Simulation summary

non-crystalline C:H (22 at.% H, density 1.854 g/cm³); r2SCAN+rVV10 (remark: a learned potential made the glass; this method failed its lab check; its conductivities tend to be low); Allen–Feldman thermal conductivity κ_AF at room temperature 1.17 W m⁻¹ K⁻¹; D_th at room temperature 0.726 mm²/s
non-crystalline Nb2O5, Sc atom occupying a Nb site; HSE06 hybrid DFT (remark: this method failed its lab check; a learned potential made the glass); σ[ε(0/-1)] over sites, level referenced to the VBM 0.19 eV; σ[ε(-1/-2)] over sites, level referenced to the VBM 0.24 eV; σ[ε(0/-2)] over sites, level referenced to the VBM 0.14 eV
non-crystalline Ge-Te-O (cation ratio Ge:Te = 47:53); r2SCAN meta-GGA (remark: a learned potential made the glass); static dielectric constant ε_0 13.609
non-crystalline tin indium zirconium gallium oxide (Sn0.29In0.28Zr0.25Ga0.18O1.77); r2SCAN+rVV10 (remark: a learned potential made the glass; this method failed its lab check; its conductivities tend to be low); thermal conductivity (Allen-Feldman, 600 K) 1.01 W m⁻¹ K⁻¹
amorphous Ta68Nb18Al14 oxide; r2SCAN+rVV10 (remark: a learned potential made the glass); Cahill-Watson-Pohl minimum thermal conductivity at room temperature 0.82 W m⁻¹ K⁻¹; Cahill-Pohl minimum thermal conductivity at high temperature 0.89 W m⁻¹ K⁻¹; longitudinal acoustic velocity 4.25 km s⁻¹; transverse sound speed c_T 2.43 km s⁻¹
non-crystalline tantalum tellurium oxide (Ta0.2Te0.8O2.1); r2SCAN+rVV10 (remark: a learned potential made the glass; this method failed its lab check; its conductivities tend to be low); thermal conductivity (Allen-Feldman, 100 K) 0.301 W m⁻¹ K⁻¹; thermal conductivity (Allen-Feldman, 150 K) 0.391 W m⁻¹ K⁻¹; thermal conductivity (Allen-Feldman, 200 K) 0.455 W m⁻¹ K⁻¹; thermal conductivity (Allen-Feldman, 250 K) 0.501 W m⁻¹ K⁻¹; thermal conductivity (Allen-Feldman, 400 K) 0.578 W m⁻¹ K⁻¹; thermal conductivity (Allen-Feldman, 500 K) 0.603 W m⁻¹ K⁻¹
non-crystalline ZrAlHfON (21.5 at.% Zr, 8.7 at.% Al, 6.2 at.% Hf, 54.1 at.% O and 9.5 at.% N); r2SCAN meta-GGA (remark: a learned potential made the glass); static dielectric constant ε_0 20.452
amorphous Si79B11Al10 oxynitride with 17% N; r2SCAN with HSE06's shift (remark: a learned potential made the glass); calculated Tauc optical gap 5.623 eV; refractive index at a wavelength of 633 nm 1.554